First-principles data

A neutral P vacancy (site 4 of 4) in Ga6P4AsSb in P3m1 (36-atom cell, from the pure elements) was studied in PBEsol+D3(BJ) (remark: doubtful: it includes the strain energy of another functional's geometry), where its formation energy E_f equals 3.40 eV.
The neutral Pt vacancy (V_Pt) (5-fold site) in Sr2Pt3InGe4 in P-4m2, No. 115 (pure-element reservoirs, 30-atom supercell) was studied in SCAN+rVV10 (remark: doubtful: it includes the strain energy of another functional's geometry), where its formation energy E_f equals 2.96 eV.
The neutral Ge vacancy (V_Ge) (5-fold site) in Ca2PdCu4Ge3 in P-4m2, No. 115 (pure-element reservoirs, 30-atom supercell) was studied in HSE06 hybrid DFT (remark: doubtful: it includes the strain energy of another functional's geometry), where its formation energy E_f equals 0.66 eV.
A neutral Cu vacancy in Ba3CuIn in C2/m (30-atom cell, from the pure elements) was studied in r2SCAN meta-GGA, where its formation energy E_f equals 0.21 eV.